Calculated properties

Q: What does PBEsol on rescaled r2SCAN geometries give for a suspended 1.27 nm diameter [110]-oriented nanowire of TaC (tantalum monocarbide) [Fm-3m, no. 225] (36-atom Ta$_{18}$C$_{18}$ repeat unit) (remark: functionals differ widely on its moments; its moments gain little, and may vanish with more k-points)?
A: The highest atom-resolved magnetic moment is 0.00 μ_B.

Task: estimate the PBEsol on HSE06 geometries result for substitutional Ti on the Ga site in zinc-blende gallium(III) arsenide (defect charge 0, total spin 1/2, point symmetry close to D2d) (remark: a mean over unlike nuclei or directions; another electronic state than HSE06's).
Answer: spin population summed over all As atoms 0.03 electrons, spin population summed over all Ga atoms 0.09 electrons and spin population summed over all Ti atoms 0.89 electrons

Task: estimate the HSE result for Mg on Zr's site in ZrO2 [P42/nmc] (remark: a further charge may be stable).
Answer: most positive thermodynamically stable charge state 0.00 e

Q: What does binary-encounter-Bethe (BEB) theory on Hartree-Fock orbitals with an ωB97M-V threshold give for gaseous SnCl2(AsH3) (name: (arsine)dichlorotin) (remark: this method missed its lab check)?
A: The maximum total electron-impact ionization cross section is 15.4 Å².